According to DFT-LDA, rhombohedral dibismuth triselenide (R-3m, no. 166) (-1.2% uniaxial deformation along [11-20]) has a minimum optical phonon frequency ω_min at the Γ point (imaginary modes negative) of 46.00 cm-1.

According to RS-DDH, Sr3CaO4 (Pm-3m) has a calculated band-gap energy of 5.64 eV.

At the r²SCAN level, trigonal Cu2HfP2 (P-3m1, no. 164) (2 GPa) shows a volume change of -1.373 %.

According to SevenNet-0 (machine-learned potential), orthorhombic Be4SO3 (Amm2, no. 38) ((001) biaxial strain, ε∥ = +2%, ε⊥ = 0) has a total energy per atom referenced to zero strain of 8.506 meV per atom and a mean in-plane stress σ∥ (positive = tensile) of 7.288 GPa.

At the r²SCAN level, trigonal LiPd2Ni9 (P-3m1, no. 164) shows a mean density of states in a window of roughly ±0.4 eV centred on EF of 0.870 states/eV per atom, an electron spin polarization in an energy window around EF of -66.94 % and a max. atomic spin moment ms of 0.788 μB.

According to r²SCAN, Ba2LiO3 (Immm) has a mean density of states in a window of roughly ±0.2 eV centred on EF of 1.433 states/eV per atom.

At the DFT-LDA level, orthorhombic ordered Ge1.5Si1.5C (Pmm2, no. 25) (4.5 GPa) shows a mean atomic volume of 15.0 Å3/atom.

At the GAM level, tetragonal SrScSb (P4/nmm, no. 129) shows a mean density of states in a window of roughly ±0.2 eV centred on EF of 1.182 states/eV per atom.

According to r²SCAN, LaZrSbO6 (P312) has a static dielectric constant κ of 18.0.

According to r²SCAN, tetragonal TaTiW4Mo2 (P-4m2, no. 115) has a bulk resistivity at room temperature of 5.2 μΩ·cm.

At the r²SCAN level, tetragonal V2MoIr (P4/mmm, no. 123) shows a ΔEf of -0.37 eV atom⁻¹.

According to HSE, tetragonal ordered NbNiSi0.25Ge0.75 (I4mm, no. 107) (+1.5% uniaxial deformation along [110]) has a mean density of states in a window of roughly ±0.4 eV centred on EF of 0.566 states/eV per atom, a total energy per atom referenced to zero strain of 1.631 meV per atom and a longitudinal stress in uniaxial tension (+) or compression (−) of 2.477 GPa.

At the DD-RSH-CAM level, K2O (Pnma) shows a calculated smallest direct gap of 5.465 eV.

According to vdW-DF-C09, AlTe (Fm-3m) (+1.5% uniaxial strain along [001]) has a mean density of states in a window of roughly ±0.2 eV centred on EF of 0.450 states/eV per atom, an avg. Fermi velocity vF of 9.534 10⁵ m/s, a total energy per atom referenced to zero strain of 1.897 meV per atom and a longitudinal stress in uniaxial tension (+) or compression (−) of 1.427 GPa.

At the MACE-MPA-0 (machine-learned potential) level, trigonal Ta2NbSiC4 (P3m1, no. 156) shows a minimum optical phonon frequency ω_min at the Γ point (imaginary modes negative) of 42.29 cm-1.

According to LAK, rhombohedral ordered In0.8Al0.2P0.8Sb0.2 (R3m, no. 160) (lattice parameters set to In4AlAs4Sb values) has a calculated smallest direct gap of 0.551 eV.